Calculated properties

## gas-phase dissociation Co(CO)(NO)(CNMe)⁺ → Co(NO)(CNMe) + CO⁺, CNMe: methyl isocyanide
ωB97M-V//ωB97X-D3(BJ) results
remark: not checked against measurements; spin-contaminated
ΔE of dissociation at 0 K: 9.04 eV

## ZnEt2 adsorbed on amorphous Al2O3 with 7.2 F per nm², coverage 0.45 per nm², intact
RPBE-D3//r²SCAN+rVV10 results
remark: not checked against measurements; one small patch, and a learned potential made the glass; the surface is metastable, as it has a lower form; at best metastable, as a reacted form is lower in r2SCAN+rVV10; a bond of the surface opens
E_ads (negative for stable adsorption): -0.93 eV

## silicon (100)-(2×1) with a single hydrogen on each dimer atom, etch step (*Si)2(*SiH)SiF + HF(g) + H2O(g) → (*Si)2SiF2 + *SiH2 + H2O(g) (HF breaking the Si-Si dimer bond, with H2O as the proton's relay), surface unit cell of 1.18 nm²
transition-state theory on rev-vdW-DF2//r²SCAN+rVV10 results
remark: r2SCAN+rVV10 missed its lab check on barriers
log10 of the unimolecular rate constant in s⁻¹ at 25 °C, adsorbed state to transition state: -5.3
log10 of the unimolecular rate constant in s⁻¹ at 250 °C, adsorbed state to transition state: 1.7
log10 of the unimolecular rate constant in s⁻¹ at 600 °C, adsorbed state to transition state: 5.4

## isolated Rh⁰–La⁰ atom pair, state: lowest found, energy reference: free atoms
scalar-relativistic MP2 results
remark: not checked against measurements; less sure, as one determinant describes the pair poorly; far from CCSD(T), as second order isn't enough
interaction energy at a separation of 1.6 Å: 5.468 eV
interaction energy at a separation of 1.8 Å: -4.004 eV
interaction energy at a separation of 2 Å: -7.159 eV